We ran LAK on r²SCAN geometries on an O atom (bonded to 2 In and 1 Ga; 2.06 Å from the defect) at an O vacancy with one H 2.0 Å away (charge -1; as H on metal; the missing O was bonded to 3 In and 1 Ga; the metals nearest to the vacant site are Ga at 1.8 Å, In at 1.8 Å, In at 2.2 Å, In at 2.4 Å and Ga at 3.8 Å) in a-In–Ga–Zn–O with cation ratio In:Ga:Zn = 3:2:1 (remark: such values missed their lab check; a learned potential made the glass; it may ionize in a larger cell; metals trap two of the electrons, and in HSE06 such forms are almost never as stable as charge +1) and found that its ¹⁷O quadrupolar coupling constant C_Q is 5.85 MHz.
We ran r2SCAN meta-GGA on an O atom (bonded to 1 In and 2 Ga; 2.98 Å from the defect) at an O vacancy (charge 0; the missing O was bonded to 2 In and 1 Ga; nearest metals Ga at 1.6 Å, In at 2.0 Å, In at 2.3 Å, In at 3.6 Å and In at 3.7 Å) in amorphous In-Ga oxide (In:Ga = 1:1) (remark: such values missed their lab check; a learned potential made the glass) and found that its ¹⁷O quadrupolar coupling constant C_Q is 6.19 MHz and its asymmetry parameter η of the electric field gradient tensor is 0.30.
When an O atom (bonded to 1 In and 2 Ga; 2.77 Å from the defect) at an O vacancy holding one H (charge +1; as H on metal; the missing O was bonded to 1 In and 2 Ga; nearest metals Ga at 1.7 Å, In at 2.2 Å, Ga at 2.4 Å, In at 3.2 Å and Ga at 3.6 Å) in a-InGaO (In:Ga = 1:2) is calculated with r2SCAN meta-GGA (remark: such values missed their lab check; a learned potential made the glass), the ¹⁷O quadrupolar coupling constant C_Q is 5.38 MHz and the asymmetry parameter η of the electric field gradient tensor is 0.18.
When an O atom (bonded to 5 Zn; to 4 Zn without the defect; 2.49 Å from the defect) at interstitial H (charge -1; as H on metal; nearest metals Zn at 1.6 Å, Zn at 1.7 Å, Zn at 2.0 Å, Zn at 2.7 Å and Zn at 3.4 Å) in a-GaZnO (Ga:Zn = 1:2) is calculated with r2SCAN meta-GGA (remark: such values missed their lab check; a learned potential made the glass; usually not the lowest form at this charge; the sign means little, as η is near 1), the ¹⁷O quadrupolar coupling constant C_Q is -1.21 MHz and the asymmetry parameter η of the electric field gradient tensor is 0.95.
When an O atom (bonded to 2 In and 2 Zn; 3.88 Å from the defect) at an O vacancy with one H 4.0 Å away (charge -1; as H on metal; the missing O was bonded to 4 Zn; the metals nearest to the vacant site are In at 1.9 Å, Zn at 2.0 Å, Zn at 2.0 Å, Zn at 2.0 Å and In at 3.2 Å) in a-InZnO (In:Zn = 1:5) is calculated with LAK on r²SCAN geometries (remark: such values missed their lab check; a learned potential made the glass; it may ionize in a larger cell; metals trap two of the electrons, and in HSE06 such forms are almost never as stable as charge +1), the ¹⁷O quadrupolar coupling constant C_Q is -1.72 MHz.
When an O atom (bonded to 1 In and 2 Ga; 3.26 Å from the defect) at an O vacancy (charge 0; the missing O was bonded to 2 Ga and 1 Zn; nearest metals Ga at 1.5 Å, Zn at 1.8 Å, In at 2.5 Å, Ga at 3.0 Å and Zn at 3.2 Å) in a-In–Ga–Zn–O with cation ratio In:Ga:Zn = 2:3:1 is calculated with HSE06 on r²SCAN geometries (remark: such values missed their lab check; a learned potential made the glass), the ¹⁷O quadrupolar coupling constant C_Q is 4.30 MHz.
When an O atom (bonded to 3 In and 1 Zn at 2.02 to 2.18 Å) in amorphous In-Ga-Zn oxide (In:Ga:Zn = 5:1:6) (defect-free, quenched sample 6) is calculated with r²SCAN with semicore states (remark: such values missed their lab check; a learned potential made the glass), the ¹⁷O quadrupolar coupling constant C_Q is 2.05 MHz.
When an O atom (bonded to 4 In at 2.10 to 2.29 Å) in a-InZnO (In:Zn = 5:1) (non-defective cell, melt-quench realization 3) is calculated with r²SCAN with semicore states (remark: such values missed their lab check; a learned potential made the glass), the ¹⁷O quadrupolar coupling constant C_Q is 2.58 MHz.